DFT results

| Compound | Symmetry | Functional | Result |
|---|---|---|---|
| potassium nitrate phase IV | - | DFT-r2SCAN | one-dimensional rms displacement of K atoms at 298 K 0.146 Å; one-dimensional rms displacement of N atoms at 298 K 0.133 Å; one-dimensional rms displacement of O atoms at 298 K 0.164 Å |
| ZrCuSiAs-type LaMnAsO | - | DFT-r2SCAN | one-dimensional rms displacement of La atoms at 298 K 0.075 Å; one-dimensional rms displacement of Mn atoms at 298 K 0.090 Å; one-dimensional rms displacement of As atoms at 298 K 0.087 Å; one-dimensional rms displacement of O atoms at 298 K 0.084 Å |
| rhombohedral BiScO3 (bismuth scandate) | R-3 | DFT-r2SCAN | one-dimensional rms displacement of Bi atoms at 298 K 0.094 Å; one-dimensional rms displacement of Sc atoms at 298 K 0.075 Å; one-dimensional rms displacement of O atoms at 298 K 0.095 Å |
| orthorhombic CaZnO2 | Pnma | DFT-r2SCAN | one-dimensional rms displacement of Ca atoms at 298 K 0.076 Å; one-dimensional rms displacement of Zn atoms at 298 K 0.085 Å; one-dimensional rms displacement of O atoms at 298 K 0.083 Å |
| cubic Pd2In2O7 | Fd-3m | DFT-r2SCAN | one-dimensional rms displacement of Pd atoms at 298 K 0.047 Å; one-dimensional rms displacement of In atoms at 298 K 0.067 Å; one-dimensional rms displacement of O atoms at 298 K 0.069 Å |
| orthorhombic Mg5(BO3)3F | Pnma | DFT-r2SCAN | one-dimensional rms displacement of Mg atoms at 298 K 0.070 Å; one-dimensional rms displacement of B atoms at 298 K 0.066 Å; one-dimensional rms displacement of O atoms at 298 K 0.071 Å; one-dimensional rms displacement of F atoms at 298 K 0.083 Å |
| rhombohedral Zn2GaSbO6 | R3 | DFT-r2SCAN | one-dimensional rms displacement of Zn atoms at 298 K 0.079 Å; one-dimensional rms displacement of Ga atoms at 298 K 0.063 Å; one-dimensional rms displacement of Sb atoms at 298 K 0.053 Å; one-dimensional rms displacement of O atoms at 298 K 0.073 Å |
| orthorhombic Mn3SiO4F2 | Pnma | r²SCAN+U | one-dimensional rms displacement of Mn atoms at 298 K 0.085 Å; one-dimensional rms displacement of Si atoms at 298 K 0.072 Å; one-dimensional rms displacement of O atoms at 298 K 0.088 Å; one-dimensional rms displacement of F atoms at 298 K 0.111 Å |
| Hf3Nb2Ga3 | P63/mcm | DFT-r2SCAN | one-dimensional rms displacement of Hf atoms at 298 K 0.066 Å; one-dimensional rms displacement of Nb atoms at 298 K 0.061 Å; one-dimensional rms displacement of Ga atoms at 298 K 0.071 Å |
| monoclinic Cu3AsSeS3 | Cm | DFT-r2SCAN | one-dimensional rms displacement of Cu atoms at 298 K 0.123 Å; one-dimensional rms displacement of As atoms at 298 K 0.087 Å; one-dimensional rms displacement of Se atoms at 298 K 0.098 Å; one-dimensional rms displacement of S atoms at 298 K 0.098 Å |
| trigonal Li4P2S6 (lithium hexathiohypodiphosphate) | P-3m1 | DFT-r2SCAN | one-dimensional rms displacement of Li atoms at 298 K 0.160 Å; one-dimensional rms displacement of P atoms at 298 K 0.086 Å; one-dimensional rms displacement of S atoms at 298 K 0.103 Å |
| triclinic K2Co(H2P2O7)2·2H2O | P-1 | r²SCAN+U | one-dimensional rms displacement of K atoms at 298 K 0.165 Å; one-dimensional rms displacement of Co atoms at 298 K 0.109 Å; one-dimensional rms displacement of H atoms at 298 K 0.172 Å; one-dimensional rms displacement of P atoms at 298 K 0.109 Å; one-dimensional rms displacement of O atoms at 298 K 0.138 Å |
| ZnBeTe2 | Pmc21 | r²SCAN+rVV10 | one-dimensional rms displacement of Zn atoms at 298 K 0.112 Å; one-dimensional rms displacement of Be atoms at 298 K 0.110 Å; one-dimensional rms displacement of Te atoms at 298 K 0.094 Å |
| monoclinic Ba2SnS4 | P2_1/c | r²SCAN+rVV10 | one-dimensional rms displacement of Ba atoms at 298 K 0.129 Å; one-dimensional rms displacement of Sn atoms at 298 K 0.111 Å; one-dimensional rms displacement of S atoms at 298 K 0.131 Å |
| orthorhombic HfO2 (hafnium dioxide) | Pmn2_1 | DFT-r2SCAN | one-dimensional rms displacement of Hf atoms at 298 K 0.054 Å; one-dimensional rms displacement of O atoms at 298 K 0.071 Å |
| cubic Dy2Sn2O7 (dysprosium stannate) | Fd-3m | DFT-r2SCAN | one-dimensional rms displacement of Dy atoms at 298 K 0.073 Å; one-dimensional rms displacement of Sn atoms at 298 K 0.052 Å; one-dimensional rms displacement of O atoms at 298 K 0.075 Å |